Compound	Symmetry	System	Functional	Remark	Separation of the neighboring cobalt atoms pulled apart most under tensile loading to 12.5% strain [Å]	Separation of the neighboring cobalt atoms pulled apart most under tensile loading to 15% strain [Å]	Separation of the neighboring cobalt atoms pulled apart most under tensile loading to 17.5% strain [Å]	Separation of the neighboring cobalt atoms pulled apart most under tensile loading to 20% strain [Å]	Separation of the neighboring cobalt atoms pulled apart most under tensile loading to 22.5% strain [Å]
AlCo	Pm-3m	under [211] uniaxial tensile stress	r2SCAN meta-GGA	run without spin, though a magnetic state lies lower at the highest stress	3.130	3.204	3.276	3.353	3.433